First-principles data

A 2D slab of ordered CrSiTe2.5S0.5 was studied in DFT (PBE) (remark: doubtful: the cell and its end members may not have kept one structure), where its mixing enthalpy ΔH_mix with respect to CrSiTe3 and CrSiS3 in the same 2D structure equals 14.40 meV/atom.
Within DFT (PBE), hafnium scandium iron antimonide (Hf5ScFeSb2) (space group Amm2, #38) is found to have a ΔHf of -0.43 eV atom⁻¹.
Within DFT (LDA), the (100) face of Ni-Ag-Cu compound NiAgCu2 (space group I-4m2, #119) (slab thickness = 3.7 Å) (remark: doubtful: it includes the strain energy of another functional's geometry) is found to have a surface energy of 1.80 J/m^2.
Within DFT (PBE), tellurium incorporated on the chlorine sublattice in ordered KI0.75Cl0.25 (space group Pm-3m, #221) (sublattice concentration 1/4) is found to have a unit cell dimension a of 7.070 Å, a doped-site bond distance d_avg, averaged over the 6 nearest neighbours of 3.772 Å and a change in cell volume per atom of 1.546 %.
Within DFT (r2SCAN), a neutral bismuth-on-sodium antisite in sodium bismuth hydride (NaBiH6) (space group R-3, #148) ((0001)-oriented, in-plane biaxial strain of -1.5%, supercell size 32 atoms) is found to have a D(E) averaged from about 0.4 eV below to about 0.4 eV above EF of 0.110 states/eV per atom.
CuAu-ordered GaSb0.5As0.5 was studied in DFT (PBE), where its unit cell dimension a equals 4.231 Å, its c lattice constant equals 5.998 Å, its density equals 5.199 g/cm³, its average nearest-neighbor distance equals 2.565 Å and its mean Ga–neighbor distance (4 nearest neighbors) equals 2.594 Å.
The (11-20) face of titanium niobium nitride (TiNbN2) (space group P-6m2, #187) (slab thickness = 7.3 Å) was studied in DFT (PBEsol), where its average nearest-neighbor distance equals 2.057 Å, its film thickness measured between the outermost atomic centers equals 5.697 Å and its smallest interatomic separation equals 1.941 Å.
Within DFT (LDA), the (100) surface of orthorhombic MgGeN2 (space group Pna21) (8.3 Å film) is found to have a valence band maximum below the vacuum level of 4.96 eV.
Within HSE06@PBE, a sheet of InGa3Se4 (space group Cm) (2 layers) (remark: doubtful) is found to have a CBM depth below vacuum of 3.89 eV.
Sc3Y2AlN6 (space group C2) was studied in hybrid DFT (HSE06), where its calculated band gap Eg equals 1.49 eV.
the Fe-Ru compound Fe3Ru (space group Pm-3m, #221) was studied in PET-OMat-S (machine-learned potential), where its ΔHf equals 0.14 eV atom⁻¹.
The (110) surface of Nb2SiC (space group P4/mmm) (7.3 Å film) was studied in DFT (PBE), where its D(E) averaged from about 0.2 eV below to about 0.2 eV above EF equals 0.624 states/eV per atom.
A sheet of Pt3S3TeSe2 was studied in HSE06@PBE (remark: doubtful), where its valence band maximum below the vacuum level equals 5.74 eV.
Within DFT (PBEsol), a neutral vacant tellurium site (next to 2 Cd and 2 Hg) in cadmium mercury telluride (Cd2HgTe3) (space group I-4m2, #119) (30 atoms per supercell, pure elements as reference) is found to have a defect formation enthalpy ΔHf of 1.82 eV.
A 2D slab of Bi4Sb2Te9 (space group C2/m, #12) (2 ML) was studied in PET-OMat-S+D3(BJ) (machine-learned potential), where its cleavage energy Ecl equals 0.40 J/m^2.
The (10-10) surface of CdZn2Se3 (space group P63mc) (10.6 Å film) was studied in DFT (PBE), where its CBM depth below vacuum equals 4.13 eV.